Computed values

transition-state theory on rev-vdW-DF2//r²SCAN+rVV10 (no better than guessing on published processes) gives the initial uptake of tricarbonyl(trimethylenemethane)ruthenium after the inhibitor acetylacetone (enol) (100 Pa; a layer with a one-molecule gap in each cell wherever it stays) on clean W(110) compared with amorphous SiO2 with an OH density of 4.1 nm⁻² (precursor partial pressure 10 Pa) (remark: this method missed its lab check on sticking probabilities; first steps on ideal surfaces, not a film's selectivity; one patch of a glass that a learned potential made; the reference surface relaxed to a lower form; the slab has a lower form; this approach missed its lab check on selectivity; uptake on W(110) may be too high) a log10 of the uptake selectivity for W(110) over SiO2 (ratio of rates) at 150 °C of 8.7.